Simulation summary

[r²SCAN with HSE06 band edges] PtSi on InP(110) (remark: this method failed a lab check: a barrier's change between two contacts on one III–V crystal; this method failed a lab check: a barrier's change between two nitrides or other such compounds on Si or Ge): n-type barrier height = 0.351 eV, p-type barrier height = 0.985 eV
[r²SCAN+rVV10 with HSE06 band edges] Nb₃Al₂C(110) (P4₁32)/BaSnO₃(110) (Pm3̄m) Schottky contact (remark: this method failed a lab check: a barrier's change between two metals on one substrate): n-type barrier height = -0.411 eV, p-type barrier height = 3.00 eV